When the Mn-Cu-In-Al compound MnCuInAl (P4mm, tetragonal) is calculated with SevenNet-0 (machine-learned potential), the lowest optical phonon at the zone centre (negative if imaginary) is 79.88 cm⁻¹.
We ran MACE-MPA-0 (machine-learned potential) on tungsten iridium oxide (WIrO4) (Cmmm, orthorhombic) (remark: doubtful: it relaxed to a cell whose proportions differ from the given one's by over 8%) and found that its lowest optical phonon at the zone centre (negative if imaginary) is 118.9 cm⁻¹.
We ran PET-MAD-S 1.6 (machine-learned potential) on Cd2HgS2Se (Cm) and found that its lowest optical phonon at the zone centre (negative if imaginary) is 28.05 cm⁻¹.
When the Mo-Ni compound MoNi (P4/nmm, tetragonal) is calculated with PET-OMat-S (machine-learned potential), the lowest optical phonon at the zone centre (negative if imaginary) is 37.49 cm⁻¹.
We ran SevenNet-l3i5 (machine-learned potential) on erbium tantalum oxide (ErTaO4) (I-4m2, tetragonal) and found that its lowest optical phonon at the zone centre (negative if imaginary) is 21.70 cm⁻¹.
When Ti2SiGe (C2/m) is calculated with PET-MAD-S 1.6 (machine-learned potential), the lowest optical phonon at the zone centre (negative if imaginary) is 63.50 cm⁻¹.
We ran PBEsol on In3Al2GaP3As3 (Cm, monoclinic) and found that its lowest optical phonon at the zone centre (negative if imaginary) is 56.97 cm⁻¹.
When zirconium molybdenum telluride (ZrMoTe8) (P422, tetragonal) is calculated with PET-OMAD-S (machine-learned potential), the lowest optical phonon at the zone centre (negative if imaginary) is 62.14 cm⁻¹.
When CoPtPdNi (P4mm) is calculated with EAM (force field), the lowest optical phonon at the zone centre (negative if imaginary) is 93.49 cm⁻¹.
When Al2NP (P3m1, trigonal) is calculated with PBE, the lowest optical phonon at the zone centre (negative if imaginary) is 147.5 cm⁻¹.
When HfZr3N4 (P-6m2) is calculated with PET-OMAD-S (machine-learned potential), the lowest optical phonon at the zone centre (negative if imaginary) is 103.9 cm⁻¹.
When Cu3In2AlO6 (C2/m) is calculated with PBEsol, the lowest optical phonon at the zone centre (negative if imaginary) is 72.47 cm⁻¹.
When the Co-Cu compound Co2Cu (P2/m, monoclinic) is calculated with PET-OMat-S (machine-learned potential), the lowest optical phonon at the zone centre (negative if imaginary) is 104.3 cm⁻¹.
When Ge2BiSbTe5 (Cm, monoclinic) is calculated with PBEsol, the lowest optical phonon at the zone centre (negative if imaginary) is -44.47 cm⁻¹.
When the Fe-Pd compound FePd (R-3m, rhombohedral) is calculated with PBE, the lowest optical phonon at the zone centre (negative if imaginary) is 111.1 cm⁻¹.
We ran PET-MAD-S 1.6+D3(BJ) (machine-learned potential) on indium gallium arsenide (InGa4As5) (I-4, tetragonal) and found that its lowest optical phonon at the zone centre (negative if imaginary) is 79.44 cm⁻¹.